First-principles data

| Compound | System | Functional | Remark | Result |
|---|---|---|---|---|
| bare amorphous HfO2 | etch step *HfBr + HBr(g) → *HfBr-Br + H (on 1 O) (HBr splitting its H-Br bond; once the site has reacted with 1 HBr), 1.19 nm² cell | RPBE//r²SCAN+rVV10 | not checked against measurements; one patch of a glass that a learned potential made; the product is barely a minimum | reaction energy referenced to the separated reactants 0.73 eV |
| single interstitial Ru atom in a-ZrSiO₄ | defect charge 0, energetically preferred site of each cell, arithmetic mean over cells | r²SCAN | a learned potential made the glass | QTAIM charge of Ru 0.40 e; total spin magnetic moment 0.0 μ_B |
| 3C-GaP | Sn atom occupying a P lattice site (Sn_P), charge -1, atom: P with 4 Ga at 2.33 to 2.36 Å, 3.9 Å from the defect | r²SCAN | - | P Bader charge q (ground state) -0.80 e; Δq_Bader(P) relative to the pristine bulk 0.00 e |
| O-vacancy defect near the interface of an amorphous La₂O₃ film on amorphous SiO₂ | a-SiO₂ side, 0.1 Å from interface 2, local coordination 2 La + 1 Si | TASK | one site in one model; a nearby site is lower; a lower state of another sort isn't counted; includes a wider rearrangement of the stack; not converged with the cell's size; the same calculation in HSE06 missed its lab check | defect level (+2/0) above EV of a-La₂O₃ 2.73 eV |